| Compound | Space group | Case | Theory | Result |
|---|---|---|---|---|
| α-Al$_2$O$_3$ | R-3c, no. 167 | Ta$_{\mathrm{i}}$ defect, charge 0, spin 1/2, about C1 symmetry, nucleus: Al with 6 O at 1.83 to 2.05 Å, 2.96 Å from the atom with the most spin | PBEsol on HSE06 geometries | ²⁷Al C$_Q$ -5.39 MHz; local spin population from Voronoi analysis 0.006 electrons |
| AlN | - | Sc$_{\mathrm{Al}}$-Hf$_{\mathrm{Al}}$ complex, charge 0, spin 1/2, about C1 symmetry, nucleus: Al with 4 N at 1.88 to 1.89 Å, 5.4 Å from the atom with the most spin | HSE06 hybrid DFT | ²⁷Al C$_Q$ 1.73 MHz; electric field gradient asymmetry parameter 0.33; local spin population from Voronoi analysis 0.005 electrons; s-orbital spin population in the atom's PAW sphere 0.002 electrons; p-projected spin magnetization within the atom's PAW sphere 0.002 electrons |